Simulation summary

- LiAcPt₂In (space group I4̄m2, No. 119): r2SCAN Fermi-level density of states g(E_F) in the presence of SOC 0.36 per eV per atom
- BaAg2SnSb2 (space group P-3m1): r²SCAN+rVV10 principal EFG component V_zz at the Sn site -3.04 ×10²¹ V/m², EFG asymmetry parameter η at the Sn site 0.00, principal EFG component V_zz at the Sb site -6.37 ×10²¹ V/m², EFG asymmetry parameter η at the Sb site 0.00, Sb NQCC (absolute value) 83.7 MHz, highest zero-field quadrupole resonance frequency of the Sb nuclei 25.1 MHz
- KIn2UCl8 (space group P2/m): r²SCAN+rVV10 CBM effective mass 5.10 m_e
- Bi₄MnTe₇ (space group C2/m, No. 12): r²SCAN+rVV10 elastic tensor component C44 8.3 GPa, elastic tensor component C55 16.5 GPa, elastic tensor component C66 30.8 GPa, elastic tensor component C15 0.8 GPa, elastic tensor component C25 1.0 GPa, elastic tensor component C35 2.9 GPa
- Mn₂P₅O₁₆ (space group P2/c, No. 13): r²SCAN+U Mn magnetic moment 3.03 μ_B
- KUNb6Cl18 (space group R3): r²SCAN+U principal EFG component V_zz at the K site 0.25 ×10²¹ V/m², EFG asymmetry parameter η at the K site 0.00, K NQCC (absolute value) 0.358 MHz, highest zero-field quadrupole resonance frequency of the K nuclei 0.179 MHz
- Au₈Zn (space group Immm, No. 71): r2SCAN average net Bader charge per Au atom -0.09 e, average net Bader charge per Zn atom 0.73 e
- K₂VCl₄ (space group I4/mmm, No. 139): r²SCAN+U+rVV10 electron effective mass m_n* (density of states) 2.8 m_e, conduction band effective density of states N_c at room temperature 1.2e+20 cm^-3, separation between the lowest conduction band and the next one of the same spin 0.22 eV, effective mass of a hole (m*_h) 7.8 m_e, effective hole mass for density of states calculations 9.2 m_e, effective density of states in the valence band at room temperature 7e+20 cm^-3
- K₂NbO₃F (space group I4mm, No. 107): r2SCAN formation energy -2.8 eV atom⁻¹
- Ba₂HgF₆ (space group Immm, No. 71): r2SCAN E_above_hull 42 meV per atom, E_coh per atom 4.38 eV atom⁻¹, mass per unit volume 6.10 g/cm³, ΔE_f with SOC -3.285 eV atom⁻¹
- W₃MoB₄ (space group Imm2, No. 44): r2SCAN W 5d projected DOS at the Fermi level (states/eV per W atom) 0.46, Mo 4d projected DOS at the Fermi level (states/eV per Mo atom) 0.57, B 2p projected DOS at the Fermi level (states/eV per B atom) 0.072
- Na2SrPaF8 (space group I-4m2): r2SCAN average Bader volume of Na 8.5 Å3, average Bader volume of Sr 15.9 Å3, average Bader volume of Pa 16.6 Å3, average Bader volume of F 15.5 Å3